First-principles data

one-shot HSE06 on r2SCAN+rVV10 orbitals and geometries run on vacuum-separated HfO2 (101) slab containing 4 cation planes and constructed from the tetragonal structure (space group P42/nmc), indices based on a 3.6 × 3.6 × 5.2 Å unit cell, bare surfaces (remark: not checked against measurements; the k-mesh can miss a band edge) finished: electron affinity measured from the bulk EC to the mean of the two surface vacuum levels = 2.05 eV
one-shot HSE06 on r2SCAN+rVV10 orbitals and geometries run on isolated slab with 6 metal-atom layers built from bulk P21/c ZrO2 in the (001) orientation, after replacement of 1 O with 1 NH per 27 Å² on each of the two surfaces (remark: not checked against measurements; sensitive to the arrangement of H; the k-mesh can miss a band edge) finished: electron affinity measured from the bulk EC to the mean of the two surface vacuum levels = 2.06 eV
one-shot HSE06 on r2SCAN+rVV10 orbitals and geometries run on unsupported (111) nanosheet comprising 3 cationic layers of orthorhombic Pca21-Hf0.5Zr0.5O2, c as the polar axis, Hf and Zr alternating plane by plane, 45 Å² slab cell with 1 × (F replacing O on its negative face plus F⁻ added on its positive face) (remark: not checked against measurements; the k-mesh can miss a band edge) finished: electron affinity (EA) based on the bulk conduction band edge, on the face with positive polarisation charge = 2.65 eV, χ (bulk CBM, P⁻ surface) = 2.27 eV
one-shot HSE06 on r2SCAN+rVV10 orbitals and geometries run on a free-standing (01-12) film of 8 cation layers cut from α (corundum, R-3c) Al2O3, indexed on a 4.8 × 4.8 × 13.0 Å cell, with 1 × (O replaced by NH) on each face per 24 Å² cell (remark: not checked against measurements; sensitive to the arrangement of H; the k-mesh can miss a band edge) finished: electron affinity measured from the bulk EC to the mean of the two surface vacuum levels = -0.38 eV
one-shot HSE06 on r2SCAN+rVV10 orbitals and geometries run on a free-standing (111) film of 5 cation layers cut from brookite (Pbca) TiO2, indexed on a 9.2 × 5.4 × 5.1 Å cell, bare (remark: not checked against measurements; one-shot gaps come out too wide in this compound; the k-mesh can miss a band edge) finished: electron affinity measured from the bulk EC to the mean of the two surface vacuum levels = 4.08 eV
r2SCAN+rVV10 run on unsupported (11-20) nanosheet of 8 cation layers taken from the wurtzite polymorph of AlN (P6_3mc), bare surfaces (remark: not checked against measurements; the k-mesh can miss a band edge) finished: electron affinity measured from the bulk EC to the mean of the two surface vacuum levels = 1.33 eV
r2SCAN+rVV10 run on unsupported (11-20) nanosheet of 7 cation layers taken from the wurtzite polymorph of GaN (P6_3mc), bare surfaces (remark: not checked against measurements; the k-mesh can miss a band edge) finished: electron affinity measured from the bulk EC to the mean of the two surface vacuum levels = 3.83 eV
r2SCAN+rVV10 run on a free-standing (100) film of 4 cation layers cut from body-centred tetragonal (P42/mnm) ZnO, indexed on a 5.5 × 5.5 × 3.3 Å cell, bare (remark: not checked against measurements; the k-mesh can miss a band edge) finished: electron affinity measured from the bulk EC to the mean of the two surface vacuum levels = 4.88 eV
one-shot HSE06 on r2SCAN+rVV10 orbitals and geometries run on isolated slab of 8 cation layers cleaved from bulk Fm-3m fluorite CeO2 parallel to (110), 2 O removed per 42 Å² of each surface, with 2 F added in place of each (remark: not checked against measurements; one-shot gaps come out too wide in this compound; the k-mesh can miss a band edge) finished: electron affinity measured from the bulk EC to the mean of the two surface vacuum levels = 5.54 eV
HSE06 on r2SCAN+rVV10 geometries run on isolated slab of 7 cation layers cleaved from bulk rutile SnO2 (P42/mnm) along the (001) plane, bare surfaces (remark: not checked against measurements; the k-mesh can miss a band edge) finished: electron affinity measured from the bulk EC to the mean of the two surface vacuum levels = 4.56 eV